crystal	case	theory	remark	result
reaction Ru(cymene)(chd)* → Ru(chd)* + cymene* on Ru(10-15) precovered with 0.6 cymene per nm²	1.69 nm² cell, chd: 1,3-cyclohexadiene, cymene: p-cymene	harmonic transition-state theory on RPBE//rev-vdW-DF2	the barrier may be far too high, as the path may not begin at the reactant's lowest pose; the search may have missed a lower arrangement of the layer; may be too fast, as any rise to the separated fragments isn't counted	log10 of the reactive sticking coefficient at 300 °C, neglecting site blocking by the layer -6.3
Rh(acac)3* → Rh(CH3C(O)CHC(CH2)O)(acac)2* + H* on Zn-modified Rh(111) (Zn coverage 15.9 nm⁻²)	1.57 nm² cell, acac: acetylacetonate	harmonic transition-state theory on RPBE//rev-vdW-DF2	may be too fast, as any rise to the separated fragments isn't counted	log10 of the reaction probability per incident gas molecule at 300 °C -36.6
dissociation of adsorbed Mo(CH2CHCHCH2)3 into adsorbed Mo(CH2CHCHCH2)2(CH2CHCCH2) and H on CH2CHCHCH2-precovered Mo(110) (1.7 CH2CHCHCH2 per nm²)	lateral cell area: 1.75 nm²	harmonic transition-state theory on RPBE//rev-vdW-DF2	any barrier to entering the layer is left out; may be too fast, as any rise to the separated fragments isn't counted	log10 of the reactive sticking coefficient at 300 °C, neglecting site blocking by the layer -9.0
dissociation of adsorbed HCN into adsorbed CH and N on N-precovered Ir(111) (3.9 N atoms per nm²)	lateral cell area: 1.03 nm²	harmonic transition-state theory on r2SCAN+rVV10//rev-vdW-DF2	the same calculation in rev-vdW-DF2 missed its lab check on clean surfaces' barriers; the barrier may be too high, as the path starts above the reactants' lowest state; the layer rearranges into a higher form than its reference, and a lower one may exist; any barrier to entering the layer is left out	log10 of the reactive sticking coefficient at 300 °C, neglecting site blocking by the layer -4.7